First-principles data

CuIn2NiPd in P3m1 | HSE06 | average DOS within approximately ±0.2 eV of the Fermi level: 0.414 states/eV per atom